Simulation summary

[DFT-HSE06] O vacancy near the amorphous HfO2/amorphous In3GaZn2O8 interface, 0.5 Å into the amorphous In3GaZn2O8 from interface 1, total charge +2, reaction: H in the O vacancy + H on a nearby anion → the vacancy + H2 (remark: one path at one site in one model; not checked against measurements): reverse energy barrier = 0.13 eV
[RPBE//r²SCAN+rVV10] hydroxylated alpha-Al2O3 (0001) surface with 15.3 bridging OH groups per square nanometre, reaction O-H* + O-MoCl4* → (O)2MoCl3* + HCl (later ligand exchange; following O-H* + MoCl5 → O-MoCl4* + HCl; the grafted Mo is bonded to one O of the surface), cell cross-section 1.37 nm² parallel to the surface (remark: r2SCAN+rVV10 missed its lab check on barriers; other bonds change too): reverse reaction barrier relative to the adsorbed product state = 1.10 eV
[DFT-HSE06] threefold-coordinated C atom (Si_3≡C•) near the interface of SiO2 on polar 4H-SiC faces, 0.8 Å into the 4H-SiC from interface 2, the C face, (000-1), of 4H-SiC against SiO2, total charge 0, reaction: C-H + H2O → C-OH + H2 (remark: one path at one site in one model; an end point may not be fully relaxed; not checked against measurements): reverse energy barrier = 3.86 eV
[r²SCAN+rVV10] Re(0001) with 3.8 F per nm² on its terrace, etch step *ReF2 + *F → ReF3(g) (the Re is an adatom, and takes F from the terrace), 1.05 nm² cell (remark: not checked against measurements; a structure isn't fully relaxed): activation energy of the reverse reaction, measured from the adsorbed products = 0.57 eV